Calculated properties

| Compound | Symmetry | Functional | Result |
|---|---|---|---|
| La3Co4Ni2 | C2/m | r²SCAN | nickel 3d occupation number per atom 8.8; centroid of the occupied Ni 3d PDOS (EF = 0) -2.16 eV |
| Fr3RhF6 | Fm-3m | r²SCAN | rhodium 4d occupation number per atom 7.1; centre of gravity of the occupied Rh 4d states with respect to the top of the valence band -1.66 eV; fluorine 2p occupation number per atom 5.7; centre of gravity of the occupied F 2p states with respect to the top of the valence band -3.96 eV |
| Nb3Be2 | P4/mbm | r²SCAN | niobium 4d occupation number per atom 4.1; centroid of the occupied Nb 4d PDOS (EF = 0) -1.47 eV |
| Pd8AuBi2 | Imm2 | r²SCAN | palladium 4d occupation number per atom 9.4; centroid of the occupied Pd 4d PDOS (EF = 0) -2.52 eV; gold 5d occupation number per atom 9.7; centroid of the occupied Au 5d PDOS (EF = 0) -3.70 eV; bismuth 6s occupation number per atom 1.7; centroid of the occupied Bi 6s PDOS (EF = 0) -11.42 eV |
| Na3Mn3GeO8 | C2/m | r²SCAN+U | oxygen 2p occupation number per atom 5.1; centre of gravity of the occupied O 2p states with respect to the top of the valence band -3.33 eV |
| ordered LaOI0.5Cl0.5 | P4mm | r²SCAN | lanthanum 5d occupation number per atom 1.2; centre of gravity of the occupied La 5d states with respect to the top of the valence band -2.40 eV; lanthanum 4f occupation number per atom 0.2; centre of gravity of the occupied La 4f states with respect to the top of the valence band -1.54 eV; oxygen 2p occupation number per atom 4.7; centre of gravity of the occupied O 2p states with respect to the top of the valence band -1.90 eV |
| CsAgSnBr6 | P312 | r²SCAN+rVV10 | cesium 5p occupation number per atom 6.0; centre of gravity of the occupied Cs 5p states with respect to the top of the valence band -7.53 eV; silver 4d occupation number per atom 9.9; centre of gravity of the occupied Ag 4d states with respect to the top of the valence band -1.86 eV; tin 5s occupation number per atom 1.2; centre of gravity of the occupied Sn 5s states with respect to the top of the valence band -8.12 eV |
| HgSe | P42/mnm | r²SCAN+rVV10 | mercury 5d occupation number per atom 10; centroid of the occupied Hg 5d PDOS (EF = 0) -6.64 eV; selenium 4p occupation number per atom 4.9; centroid of the occupied Se 4p PDOS (EF = 0) -2.53 eV |
| ScCrPoO6 | P-31c | r²SCAN | oxygen 2p occupation number per atom 4.9; centre of gravity of the occupied O 2p states with respect to the top of the valence band -3.47 eV |
| Co8Ni3 | C2/m | r²SCAN | cobalt 3d occupation number per atom 7.7; centroid of the occupied Co 3d PDOS (EF = 0) -2.95 eV; nickel 3d occupation number per atom 8.8; centroid of the occupied Ni 3d PDOS (EF = 0) -2.34 eV |
| Sr2SnBiAs | P21/m | r²SCAN+rVV10 | tin 5s occupation number per atom 1.6; centre of gravity of the occupied Sn 5s states with respect to the top of the valence band -7.09 eV; tin 5p occupation number per atom 2.8; bismuth 6s occupation number per atom 1.8; centre of gravity of the occupied Bi 6s states with respect to the top of the valence band -10.65 eV; bismuth 6p occupation number per atom 3.9 |
| CaRhCuSi2 | I-4m2 | r²SCAN | rhodium 4d occupation number per atom 8.5; centroid of the occupied Rh 4d PDOS (EF = 0) -3.12 eV; copper 3d occupation number per atom 9.7; centroid of the occupied Cu 3d PDOS (EF = 0) -3.77 eV; silicon 3p occupation number per atom 3.2; centroid of the occupied Si 3p PDOS (EF = 0) -3.49 eV |